Calculated properties

compound & space group & method & calculated band gap [eV] & experimental value \\
\hline
ZrCu$_2$Be$_2$Al & Cmmm & r2SCAN & 0.0 & - \\
Mg$_5$Hg$_3$ & P6$_3$/mcm & r2SCAN & 0.0 & band gap = 0 eV (hP16 (Mn5Si3 type), a metal, no gap) \\